rev-vdW-DF2 run on α-F2Kr (space group I4/mmm, tetragonal), at 1 GPa finished: me* = 0.99 mₑ